Calculated properties

ordered In0.25Ga0.25Al0.5N(100) surface (No. 82), 4.5-Å-thick slab | DFT-r2SCAN | E_surf 2.48 J/m2